| crystal | system | method | remark | result |
|---|---|---|---|---|
| amorphous In-Ga-Zn oxide (In:Ga:Zn = 2:3:1) | Ga atom (bonded to 4 O; 3.84 Å from the defect) at an O vacancy holding one H (charge -1; as H on metal; the missing O was bonded to 1 In and 2 Ga; nearest metals In at 1.8 Å, Ga at 1.8 Å, Ga at 2.4 Å, Zn at 2.8 Å and In at 2.9 Å) | DFT (r2SCAN) | such values missed their lab check; a learned potential made the glass; metals trap two of the electrons, and in HSE06 such forms are almost never as stable as charge +1 | gallium-71 quadrupolar coupling C_Q 9.3 MHz; asymmetry parameter η of the electric field gradient tensor 0.69 |
| amorphous phase of In-Ga-Zn-O with 1:2:1 cation stoichiometry | Ga atom (bonded to 4 O; 2.81 Å from the defect) at an O vacancy with one H 3.9 Å away (charge -1; as H on metal; the missing O was bonded to 1 In and 2 Ga; the metals nearest to the vacant site are In at 1.4 Å, Ga at 1.7 Å, Zn at 2.2 Å, Ga at 2.8 Å and Zn at 3.6 Å) | DFT (r2SCAN) | such values missed their lab check; a learned potential made the glass; metals trap two of the electrons, and in HSE06 such forms are almost never as stable as charge +1 | gallium-71 quadrupolar coupling C_Q 26.3 MHz; asymmetry parameter η of the electric field gradient tensor 0.67 |
| amorphous Ga2O3 (a-Ga2O3) | Ga atom (bonded to 4 O; 3.91 Å from the defect) at an O vacancy holding one H (charge -1; as H on metal; the missing O was bonded to 3 Ga; nearest metals Ga at 1.7 Å, Ga at 1.7 Å, Ga at 2.0 Å, Ga at 3.3 Å and Ga at 3.3 Å) | HSE06 on r²SCAN geometries | such values missed their lab check; a learned potential made the glass; metals trap two of the electrons; the sign means little, as η is near 1 | gallium-71 quadrupolar coupling C_Q 14.8 MHz |
| amorphous oxide of In and Ga in the atomic ratio 1:2 | Ga atom (bonded to 4 O at 1.78 to 1.84 Å), defect-free, quenched sample 7 | LAK on r²SCAN geometries | such values missed their lab check; a learned potential made the glass | gallium-71 quadrupolar coupling C_Q 9.9 MHz |
| amorphous oxide of In and Ga in the atomic ratio 1:5 | Ga atom (bonded to 4 O at 1.82 to 1.86 Å), defect-free, quenched sample 5 | r²SCAN with semicore states | such values missed their lab check; a learned potential made the glass | gallium-71 quadrupolar coupling C_Q -19.0 MHz |
| amorphous phase of In-Ga-Zn-O with 1:4:1 cation stoichiometry | Ga atom (bonded to 4 O at 1.80 to 1.84 Å), defect-free, quenched sample 4 | r²SCAN with semicore states | such values missed their lab check; a learned potential made the glass | gallium-71 quadrupolar coupling C_Q 13.1 MHz |
| amorphous oxide of Ga and Zn in the atomic ratio 1:1 | Ga atom (bonded to 4 O; 2.22 Å from the defect) at an O vacancy (charge +2; the missing O was bonded to 2 Ga and 1 Zn; nearest metals Zn at 2.0 Å, Ga at 2.2 Å, Ga at 2.9 Å, Zn at 3.3 Å and Ga at 3.5 Å) | LAK on r²SCAN geometries | such values missed their lab check; a learned potential made the glass | gallium-71 quadrupolar coupling C_Q 26.1 MHz |
| amorphous phase of In-Ga-Zn-O with 3:2:1 cation stoichiometry | Ga atom (bonded to 6 O; 3.80 Å from the defect) at an O vacancy (charge 0; the missing O was bonded to 2 In, 1 Ga and 1 Zn; nearest metals In at 1.7 Å, Ga at 1.8 Å, Zn at 2.2 Å, In at 2.4 Å and In at 3.4 Å) | HSE06 on r²SCAN geometries | such values missed their lab check; a learned potential made the glass | gallium-71 quadrupolar coupling C_Q 15.1 MHz |
| amorphous phase of In-Ga-Zn-O with 1:1:4 cation stoichiometry | Ga atom (bonded to 4 O; 3.71 Å from the defect) at an O vacancy (charge 0; the missing O was bonded to 1 Ga and 2 Zn; nearest metals Ga at 1.5 Å, Zn at 1.7 Å, Zn at 2.2 Å, Zn at 3.1 Å and Zn at 3.2 Å) | HSE06 on r²SCAN geometries | such values missed their lab check; a learned potential made the glass | gallium-71 quadrupolar coupling C_Q 15.2 MHz |
| amorphous oxide of Ga and Zn in the atomic ratio 2:1 | Ga atom (bonded to 4 O; 3.30 Å from the defect) at an O vacancy holding one H (charge -1; as H on metal; the missing O was bonded to 2 Ga and 1 Zn; nearest metals Ga at 1.8 Å, Ga at 1.9 Å, Ga at 3.1 Å, Ga at 3.1 Å and Zn at 3.3 Å) | HSE06 on r²SCAN geometries | such values missed their lab check; a learned potential made the glass; metals trap two of the electrons | gallium-71 quadrupolar coupling C_Q 30.4 MHz |
| amorphous phase of In-Ga-Zn-O with 1:3:6 cation stoichiometry | Ga atom (neighbours O at 1.82, 1.85 and 1.90 Å; H at 1.64 Å; nearest metal Ga at 3.03 Å; 1.64 Å from the defect) at an O vacancy holding one H (charge -1; as H on metal; the missing O was bonded to 1 Ga and 2 Zn; nearest metals Ga at 1.8 Å, Zn at 1.9 Å, Zn at 2.5 Å, Ga at 2.9 Å and Zn at 3.4 Å) | DFT (r2SCAN) | such values missed their lab check; a learned potential made the glass; it may ionize in a larger cell; metals trap two of the electrons, and in HSE06 such forms are almost never as stable as charge +1 | gallium-71 quadrupolar coupling C_Q 15.7 MHz; asymmetry parameter η of the electric field gradient tensor 0.58 |
| amorphous Ga-Zn oxide (Ga:Zn = 1:2) | Ga atom (neighbours O at 1.87, 1.89 and 1.91 Å; H at 1.52 Å; nearest metal Zn at 2.87 Å; 1.52 Å from the defect) at interstitial H (charge -1; as H on metal; nearest metals Ga at 1.5 Å, Ga at 2.6 Å, Zn at 2.9 Å, Zn at 3.0 Å and Ga at 3.1 Å) | HSE06 on r²SCAN geometries | such values missed their lab check; a learned potential made the glass; usually not the lowest form at this charge; includes a lasting rearrangement of the glass | gallium-71 quadrupolar coupling C_Q -31.4 MHz; asymmetry parameter η of the electric field gradient tensor 0.66 |